DFT results

When monoclinic ordered LaGa1.5Al1.5 (Pm, monoclinic) is calculated with r²SCAN, the absorption of a small sphere in water (400 to 700 nm) is 13 μm²/μm³ and the absorption of a small sphere in water (700 to 1350 nm) is 3.3 μm²/μm³.

When monoclinic La2NiGe2 (C2/m, monoclinic) is calculated with r²SCAN, the elastic constant (C44) is 41.9 GPa, the elastic constant (C55) is 25.7 GPa, the elastic constant (C66) is 29.8 GPa, the elastic constant (C15) is -6.4 GPa, the elastic constant (C25) is 11.8 GPa and the elastic constant (C35) is 7.5 GPa.

We ran r²SCAN on hexagonal Sc2AgAl3 (P-6m2, hexagonal) (remark: metallic, and in good metals electrons carry most of the heat) and found that its bulk over shear modulus is 1.48, its longitudinal sound speed is 6.39 km/s, its transverse sound speed is 3.81 km/s, its mean sound speed is 4.22 km/s, its Debye temperature is 475 K and its minimum lattice thermal conductivity is 1.1 W/(m K).

We ran r²SCAN on cubic V6PtGe (Pm-3, cubic) and found that its unscreened plasma energy of free electrons is 1.95 eV, its least unscreened plasma energy over polarisations is 1.89 eV, its lowest plasmon is 18.08 eV, its plasmonic quality −ε1/ε2 at 633 nm is 0.25, its sunlight absorbed by an opaque piece is 35 % and its daylight through a 10 nm film is 13 %.